Calculated properties

formula  symmetry  system  method  remark  result
Mg2Pb3S4Se  R-3m  -  HSEsol  -  calculated lowest direct bandgap 1.442 eV
orthorhombic Y2Mn3FeGe4  C222  -  v2-sregTM  -  D(E) averaged from about 0.4 eV below to about 0.4 eV above EF 0.479 states/eV per atom; near-EF spin polarization -12.92 %; largest on-site spin moment 2.308 μ_B
monoclinic ScHf2Cu9  C2/m  Au replacing Cu (site 3 of 3), 1 in 27  r2SCAN+SOC  -  D(E) averaged from about 0.4 eV below to about 0.4 eV above EF 0.749 states/eV per atom
spinel CdIn2O4  -  Co replacing In, 1 in 8  DFT (PBEsol)  -  substitution energy E_sub 2.05 eV
monoclinic VSnSSe3  Pm  atomically thin sheet, 1 layer  DFT (LDA)  doubtful  vacuum work function 5.62 eV
(111) fluorite NpO2 surface  -  12.3 Å film  DFT (r2SCAN)  -  electron affinity χ 3.65 eV
monoclinic ordered Cs0.5K0.5O  C2/c  neutral Cs-site vacancy, 32-atom cell  TASK  doubtful: the cell's symmetry or starting geometry may have kept it from a lower structure  largest on-site spin moment 0.146 μ_B
orthorhombic ordered In0.375Ga0.625As  Fmm2  Sn replacing As (next to 4 Ga), 1 in 16  DFT (PBEsol)  -  calculated energy of the lowest unoccupied state relative to the highest occupied state 0.000 eV
monoclinic Si6Ge5Sn  Pm  Al replacing Si (site 4 of 6), 1 in 24  hybrid DFT (HSE06)  doubtful: the k-mesh, or the interpolation on it, may be too coarse  calculated largest gap near EF 0.891 eV
(111) cubic YbPb3 surface  Pm-3m  8.3 Å film  HISS+SOC  doubtful: it includes the strain energy of another functional's geometry  E_surf 0.44 J/m^2
(010) orthorhombic Y6RuRh5 surface  Cmmm  21.5 Å film  DFT (r2SCAN)  -  D(E) averaged from about 0.2 eV below to about 0.2 eV above EF 0.526 states/eV per atom
In3PAs2  Pm  -  DFT (r2SCAN)  -  length of lattice vector a 7.396 angstrom; unit cell dimension b 4.272 angstrom; c-axis lattice parameter 10.46 angstrom; density 5.280 g/cm3; ⟨dNN⟩ 2.596 angstrom; lattice angle β of the conventional cell 90.02 deg
hexagonal PdAg3  P63/mmc  -  LDA (VWN)  -  D(E) averaged from about 0.2 eV below to about 0.2 eV above EF 0.300 states/eV per atom
monoclinic Nb2WSiGe5  C2  -  DFT (r2SCAN)  -  density 9.057 g/cm3; ⟨dNN⟩ 2.611 angstrom; length of lattice vector a 4.884 angstrom; unit cell dimension b 8.532 angstrom; c-axis lattice parameter 6.695 angstrom; lattice angle β of the conventional cell 90.10 deg
cubic Ba2MoWO6  Fm-3m  -  r2SCAN-L  -  D(E) averaged from about 0.4 eV below to about 0.4 eV above EF 0.236 states/eV per atom; near-EF spin polarization -33.68 %; largest on-site spin moment 1.887 μ_B; mixing enthalpy with respect to Pm-3m BaMoO3 and Pm-3m BaWO3 -48.08 meV per atom
InGa5Se2S4  Cm  Br substituting for Se (site 2 of 2), 1 in 6  PET-MAD-S 1.6+D3(BJ) (machine-learned potential)  -  substitution energy E_sub 0.58 eV